orthorhombic ZrSi₂ [Cmcm], Hf replacing Zr (Hf_Zr) / RPBE on r²SCAN geometries (remark: not checked against measurements) / solution energy of Hf relative to bulk Hf and bulk Zr 0.31 eV
amorphous oxide of In and Zn in the atomic ratio 5:1, O atom (bonded to 3 In and 1 Zn; 3.15 Å from the defect) at interstitial H (charge -1; as H on metal; nearest metals In at 1.9 Å, In at 2.0 Å, Zn at 2.7 Å, In at 3.2 Å and In at 3.4 Å) / r²SCAN (remark: not checked against measurements; a learned potential made the glass; usually not the lowest form at this charge; without the cell's charged background, about 0.2 eV higher per unit of positive charge; with the core hole its sign may differ) / ΔE_B(O 1s, initial state) with respect to the pristine-film O average 0.10 eV / initial-state O 1s core-level binding energy shift relative to the same atom in the defect-free structure 0.25 eV
α-cristobalite SiO₂(101) bearing 2.4 OSiMe3 groups and 2.4 OH groups per nm², reaction O-H* + WF6 → O-WF5* + HF (first ligand exchange), computational cell spanning 1.63 nm^2 / r²SCAN+rVV10 / E_HOMO (slab, vs. vacuum, after reaction, any gas product removed) -6.91 eV / E_LUMO of the reacted slab vs. vacuum (any gas-phase product removed) -4.72 eV / difference in surface-normal dipole per cell, reacted surface without any gaseous product minus the step's starting surface (positive towards the vacuum) -0.29 e Å
the reaction RhCp(CO)* → Rh(CO)* + (Cp)* on Rh(211) / harmonic transition-state theory on r²SCAN+rVV10//rev-vdW-DF2 (remark: the same calculation in rev-vdW-DF2 missed its lab check on barriers; an adsorbate's ring lies on the surface, and has nearly left its metal; the saddle has no imaginary mode on a rigid slab; the slab's lower magnetic state isn't used) / log10 k_fwd (s⁻¹) at 200 °C 9.2 / log10 k_fwd (s⁻¹) at 300 °C 9.9 / log10 k_fwd (s⁻¹) at 400 °C 10.3
gaseous Mo(NtBu)Me, name: (tert-butylimido)(methyl)molybdenum / CCSD(T)//ωB97X-D3(BJ) (remark: not checked against measurements) / vertical IP 7.29 eV / adiabatic ionization potential 6.33 eV / EA_v 0.86 eV / adiabatic electron affinity E_ea 0.97 eV / vertical photodetachment energy of the anion 0.94 eV
surface formed by adsorbing HF on bare rutile SnO₂(110) at an areal density of 4.7 nm⁻², in-plane supercell area: 1.29 nm2 / r²SCAN+rVV10 (remark: from a provisional projection; sensitive to the slab's thickness) / mean ICOHP per H-O bond, added H with 1 O neighbors -9.06 eV / average covalent bond order ICOBI between H and O for newly added H bonded to 1 O 0.72
gas-phase proton-transfer reaction CrO₂Cl₂ + CH₃OH → CrO₂(CH₃O)Cl + HCl / PBE0-D3(BJ)//ωB97X-D3(BJ) (remark: the same calculation in ωB97M-V missed its lab check on activation energies) / Δ‡H at 298 K (singlet PES, referenced to separated reactants) 52.4 kJ/mol
adsorbed Mo(CH₂CHCH₂)₄ on Mo(110) with preadsorbed O at 9.1 atoms/nm², periodic surface cell of 1.75 square nanometres / optB88-vdW//rev-vdW-DF2 (remark: the same calculation in rev-vdW-DF2 missed its lab check on clean surfaces; it binds differently on the clean surface) / adsorption energy difference from the bare surface (positive if weaker) 0.77 eV
β-Si₃N₄(0001) (OH: 6.0 nm⁻², NH: 6.0 nm⁻²), etch step (*N)SiF3 + HF(g) → *NH + SiF4(g) (HF breaking the last Si-N back bond, with a neighbouring group of the surface as the proton's relay; once the site has reacted with 2 HF), lateral cell size: 1.50 nm² / RPBE//r²SCAN+rVV10 (remark: not checked against measurements; a better way to the gas may need less; the surface is metastable, as it has a lower form) / E_des of the gaseous product -0.14 eV
cubic Ta [Im3̄m], free-standing [111] nanowire (d = 1.97 nm), 48 atoms in one repeat length / PBEsol on rescaled r²SCAN geometries / Fermi-level DOS per atom 1.17 states/(eV atom)
hydroxylated α-Al2O3(0001), with 15.3 bridging OH per nm², band of the bend of OH bonded to two Al (the 4th highest in wavenumber of 4 such; one mode per cell) at the reacting site after the step O-H* + MoCl5 → O-MoCl4* + HCl, 1.4 nm² cell / rev-vdW-DF2 (remark: such values missed their lab check in r2SCAN+rVV10; the product may have lower forms) / harmonic frequency 822 cm^-1
the reaction Ni(cyclo[C(CHCH3)CHCHCHCH])(EtCp)* → Ni(EtCp)* + cyclo[C(CHCH3)CHCHCHCH]* on Al/Ni-terminated NiAl(110) / harmonic transition-state theory on r²SCAN+rVV10//rev-vdW-DF2 (remark: the same calculation in rev-vdW-DF2 missed its lab check on barriers; an adsorbate's ring lies on the surface, and has nearly left its metal; no saddle, as the path falls straight to the products) / log10 k_fwd (s⁻¹) at 200 °C 10.3 / log10 k_fwd (s⁻¹) at 300 °C 10.8 / log10 k_fwd (s⁻¹) at 400 °C 11.2
unpassivated (001) face of β-Mo₂N, ordered monolayer of the amine C4H11N (R-NH2 → RNH2*, R = butyl) / r²SCAN+rVV10 on rev-vdW-DF2 geometries (remark: this kind of calculation missed its lab check; r2SCAN+rVV10's magnetism here may be an artefact) / most favorable packing density by energy per molecule (3.69 or 5.54) 3.69 molecules/nm²
rutile GeO2 [P42/mnm], N on O's site next to N on O's site, charge -1, spin 1/2, about C1 symmetry, nucleus: Ge with 5 O at 1.89 to 1.90 Å and 1 N at 1.92 Å, 1.92 Å from the atom with the most spin / PBEsol on HSE06 geometries (remark: the isotropic part lacks core polarization) / ⁷³Ge Fermi contact hyperfine interaction 12.9 MHz / uniaxial part (A∥ − A_iso)/2 of the Ge-73 hyperfine tensor 0.27 MHz
interstitial H in amorphous In-Ga oxide (In:Ga = 2:1), 180-atom sample no. 2 / HISS + transition-state theory with r²SCAN prefactors (remark: a learned potential made the glass; the activation energy is too high, to judge by measurements) / base-10 logarithm of the defect diffusivity in cm²/s at 100 °C in the +1 charge state -17.2
aqueous conversion of [Hg(CH2N5)(OH)(H2O)] (T-shaped, singlet, ligand bound by 1 ring N) to [Hg(CH2N5)(OH)] (linear, singlet, ligand bound by 1 ring N), balanced by liquid water; ligand, in any protonation state: 5-aminotetrazolate / PBE0-D3(BJ)/SMD//B3LYP-D4 with no outer waters (remark: not checked against measurements) / standard Gibbs energy change at 25 °C -5.6 kJ/mol
GaN, Fe–F defect pair (Fe_Ga–F_N), charge +1, spin 2, about Cs symmetry, nucleus: Ga with 4 N at 1.91 to 1.96 Å, 3.22 Å from the atom with the most spin, mean of 2 alike / HSE (remark: the isotropic part lacks core polarization) / gallium-69 hyperfine parameter along the principal axis of weakest coupling 13.8 MHz / ⁶⁹Ga A-tensor eigenvalue of intermediate magnitude 14.5 MHz / largest-magnitude principal value of the ⁶⁹Ga hyperfine tensor 17.5 MHz
wurtzite AlN co-doped with Mg (16.7% of cation sites) and Hf (16.7% of cation sites), (0001) film, -1% biaxial strain, Al₃₂Mg₈Hf₈N₄₈ SQS cell, homogeneous polarization switching via the h-BN-like structure / r²SCAN+rVV10 / cell volume per cation at the saddle point 20.29 Å³ / transition-state c/a ratio 1.425 / theoretical E_gap (at the transition state) 1.24 eV
Mg/W co-substituted ZrO₂ (monoclinic, P21/c) with cation fractions of 6.25% and 6.25%, respectively, 0 GPa, Zr₂₈Mg₂W₂O₆₄ quasirandom supercell, single configuration / LDA (remark: not checked against measurements) / pseudocubic short-axis length 5.066 Å / intermediate pseudocubic lattice parameter 5.156 Å / largest of the three pseudocubic cell lengths 5.220 Å
an NbOI2-type monolayer of NbOI2, at +4% strain along the halogen-bridged axis with the other axis held, relaxed from a polar start / PBEsol with spin-orbit coupling (remark: not checked against measurements; it has no polar well) / valence band maximum relative to the vacuum above (at X) -5.154 eV / Γ-valley conduction band edge E_c relative to the vacuum level on the upper side -4.632 eV
cubic AlAs [F4̄3m], PKA on the Al sublattice, struck atom bonded to 4 As, 11.9 eV transferred, single event, 144 atoms per cell, 0 K, initial momentum ~3° off [110] and 38° off the direction to a bonded atom, Al lying 4.0 Å downrange at a lateral offset of 0.2 Å / PBEsol on r²SCAN geometries (remark: not checked against measurements) / stored defect energy after relaxation 4.61 eV
H-elimination step cyclo[C(CH₂CH₃)CH₂CH₂CH₂CH₂]* → cyclo[C(CH₂CH₃)CH₂CH₂CH₂CH]* + H* on an Ir(100) slab / optB88-vdW//rev-vdW-DF2 (remark: the same calculation in rev-vdW-DF2 missed its lab check) / energy barrier for the surface reaction from the adsorbed initial state 0.26 eV
decomposition of chemisorbed or physisorbed SiH₂I to surface-bound SiHI and H on Si/Ti-terminated Ti₅Si₃(0001) / RPBE//rev-vdW-DF2 (remark: not checked against measurements; the program warned about an electronic state) / ΔE of reaction with adsorbates at infinite separation -0.78 eV
N-vacancy defect near the interface of pseudomorphically strained Al₀.₅Ga₀.₅N on GaN(0001), 6.0 Å deep in Al₀.₅Ga₀.₅N, from interface 1 (Ga-polar (0001) GaN against Al₀.₅Ga₀.₅N), coordinated by 2 Al and 2 Ga / HSE (remark: one site in one model) / total spin magnetisation in charge state 0 1 μB / d_min(Al-Ga) across the vacancy, q = 0 3.04 Å / peak single-atom spin from Hirshfeld population analysis, on Ga, in the 0 charge state 0.21 μB
GaAs (F-43m) with Sb on 1.56% of the As sites (3.4×10²⁰ cm⁻³), periodic array of neutral dopants, at the undoped r2SCAN lattice, no spin-orbit coupling / LAK on r²SCAN geometries (remark: not checked against measurements) / conduction valley offset ΔE_L from the band edge (undoped host) 0.271 eV / dopant-induced change in the L-valley offset from the conduction band edge -0.007 eV
HfSiO4 [I41/amd], P on Si's site next to P on Si's site, in its lowest form at each charge / DD-r²SCAN (remark: the pair may not be bound; not checked against measurements) / lowest eigenvalue of the elastic dipole tensor in charge state +2, with the Fermi level at the VBM (positive for lattice expansion) -10.8 eV / median eigenvalue of P_ij for q = +2 and E_F = E_v (positive = lattice expansion) -2.9 eV / highest principal component of the elastic dipole tensor, P_max (charge state +2, Fermi level at the valence band maximum, positive for expansion of the host) -2.8 eV
F_O in amorphous Ga-Zn oxide (Ga:Zn = 1:2), at an O site with original Zn–O bond lengths of 1.95, 1.97, 2.00 and 2.02 Å / HSE06 (relaxed in HSE06) (remark: a learned potential made the glass; not checked against measurements; one site in one model; includes a lasting rearrangement of the glass) / incorporation energy of ½F₂ into the O vacancy (initial charge 0, final charge +1, Fermi energy at the CBM, negative if exothermic) -4.95 eV / incorporation energy of ½F₂ into the O vacancy (initial charge +2, final charge +1, Fermi energy at the CBM, negative if exothermic) -5.47 eV
isolated Au adatom on Nb(100) / r²SCAN+rVV10 / adatom–surface-atom exchange energy 0.979 eV
reaction Ru(C6H6)(tmm)* → Ru(CH2C(CH)CH2)(C6H6)* + H* on Ru(0001) precovered with 10.1 H per nm², 1.59 nm² cell, tmm: trimethylenemethane / harmonic transition-state theory on optB88-vdW//rev-vdW-DF2 (remark: the same calculation in rev-vdW-DF2 missed its lab check on clean surfaces' barriers; the search may have missed a lower arrangement of the layer; any barrier to entering the layer is left out; may be too fast, as any rise to the separated fragments isn't counted) / decadic logarithm of the reactive sticking coefficient at 300 °C in the absence of blocking by the layer 0.0
hydroxylated monoclinic HfO2(-111), with 2.3 terminal OH and 2.3 bridging OH per nm², In atom (bonded to 3 Cl, and to 2 O of the surface) of intact adsorbed InCl3, coverage 0.76 per nm² / r²SCAN on r²SCAN+rVV10 geometries / Bader atomic charge q(In) in the electronic ground state 1.79 e / Bader charge of In with the core hole (hole charge included) 2.18 e / extra electrons in the adsorbate's Bader volumes with the core hole relative to the ground state (overestimate of charge transfer) 0.28
gaseous HfCp(OMe)3, name: (cyclopentadienyl)trimethoxohafnium / G0W0@ωB97X-D3(BJ)//ωB97X-D3(BJ) (remark: not checked against measurements) / E_B of occupied level 7 (numbered from the HOMO, degenerate levels grouped) 13.9 eV / E_B of occupied level 8 (numbered from the HOMO, degenerate levels grouped) 15.0 eV / E_B of occupied level 9 (numbered from the HOMO, degenerate levels grouped) 15.0 eV / E_B of occupied level 10 (numbered from the HOMO, degenerate levels grouped) 15.2 eV / E_B of occupied level 11 (numbered from the HOMO, degenerate levels grouped) 17.7 eV / E_B of occupied level 12 (numbered from the HOMO, degenerate levels grouped) 18.2 eV
HfZrO4 [Pc], Al on Hf's site next to W on Hf's site, an ordered alloy, in its lowest form at each charge / HSE (remark: it may have changed its form; not checked against measurements) / change in defect formation energy at +2% biaxial strain in the (001) plane for charge state +1, with the Fermi level at the VBM -126 meV